With DFT-LDA, we obtain for tetragonal Al3Co (P4/mmm) ((001) plane strained biaxially by +0.8%) (remark: without LO-TO splitting) a highest zone-center phonon frequency of 318 cm-1.
With DFT (PBE), we obtain for monoclinic Ga3In2Sb5 (C2) a volume of 32.5 Å³/atom.